| compound | space group | theory | result |
|---|---|---|---|
| SrNdSbS4 | Pnma | r2SCAN+rVV10 | crystal density 4.67 g/cm³; formation energy ΔEcp relative to the most competing phases 1 meV atom⁻¹ |
| B2AsP | P-4m2 | r2SCAN | crystal density 4.19 g/cm³; formation energy ΔEcp relative to the most competing phases 31 meV atom⁻¹; cohesive energy (E_coh) 4.92 eV/atom |
| SrAg2Sn2Cl8 | Pnn2 | r2SCAN+rVV10 | crystal density 3.86 g/cm³; formation energy ΔEcp relative to the most competing phases 84 meV atom⁻¹; cohesive energy (E_coh) 3.34 eV/atom |
| BeZnGa2As2Te2 | P2 | r2SCAN | crystal density 5.33 g/cm³; formation energy ΔEcp relative to the most competing phases 38 meV atom⁻¹; cohesive energy (E_coh) 3.09 eV/atom |
| Co2Pd3 | I4/mmm | r2SCAN | crystal density 10.74 g/cm³; formation energy ΔEcp relative to the most competing phases 35 meV atom⁻¹; cohesive energy (E_coh) 4.34 eV/atom; electronic density of states at the Fermi level N(EF) 0.80 per eV per atom |
| RbAuSn15Te15 | P1 | r2SCAN | crystal density 6.27 g/cm³; formation energy ΔEcp relative to the most competing phases 30 meV atom⁻¹; cohesive energy (E_coh) 3.00 eV/atom |
| ThSc3Zr6Pt7Au3Pb7Sn3 | R3m | r2SCAN+rVV10 | crystal density 11.40 g/cm³; formation energy ΔEcp relative to the most competing phases 27 meV atom⁻¹; cohesive energy (E_coh) 5.58 eV/atom |
| Hf2ZrN | Cmmm | r2SCAN | crystal density 10.88 g/cm³; formation energy ΔEcp relative to the most competing phases 6 meV atom⁻¹; cohesive energy (E_coh) 6.88 eV/atom; electronic density of states at the Fermi level N(EF) 0.40 per eV per atom |
| Sr5La2Pd17 | P-3m1 | r2SCAN | crystal density 8.86 g/cm³; formation energy ΔEcp relative to the most competing phases 24 meV atom⁻¹; cohesive energy (E_coh) 4.28 eV/atom; electronic density of states at the Fermi level N(EF) 0.35 per eV per atom |
| Zr7Co4As8 | F-43m | r2SCAN | crystal density 6.66 g/cm³; formation energy ΔEcp relative to the most competing phases 67 meV atom⁻¹; cohesive energy (E_coh) 5.24 eV/atom |
| Nb16Sn5C12 | P-6m2 | r2SCAN+rVV10 | crystal density 8.11 g/cm³; formation energy ΔEcp relative to the most competing phases 38 meV atom⁻¹; cohesive energy (E_coh) 7.18 eV/atom; electronic density of states at the Fermi level N(EF) 0.44 per eV per atom |
| Nb2Pt3S8 | Pbam | r2SCAN+rVV10 | crystal density 6.61 g/cm³; formation energy ΔEcp relative to the most competing phases -24 meV atom⁻¹; cohesive energy (E_coh) 5.18 eV/atom |
| BaCd4Al12S21 | Fmm2 | r2SCAN | crystal density 3.02 g/cm³; formation energy ΔEcp relative to the most competing phases 18 meV atom⁻¹; cohesive energy (E_coh) 4.15 eV/atom |
| VAs2O5 | C2/c | r2SCAN+U | crystal density 4.06 g/cm³; formation energy ΔEcp relative to the most competing phases 21 meV atom⁻¹ |
| Ti2In2N | P-3m1 | r2SCAN | crystal density 6.89 g/cm³; formation energy ΔEcp relative to the most competing phases 123 meV atom⁻¹; cohesive energy (E_coh) 4.64 eV/atom; electronic density of states at the Fermi level N(EF) 0.84 per eV per atom |
| Ba3IrO6 | P21/c | r2SCAN+rVV10 | crystal density 7.31 g/cm³; formation energy ΔEcp relative to the most competing phases -38 meV atom⁻¹; cohesive energy (E_coh) 5.46 eV/atom |